r2SCAN gives Bi on the P site in ordered In₀.₂₅Al₀.₇₅P (P4̄3m, cubic) (an ordered alloy) a nearest-neighbour Bi–Al distance, charge state +1 of 2.67 Å and an off-center distance of the Bi dopant, charge state +1 of 0.09 Å.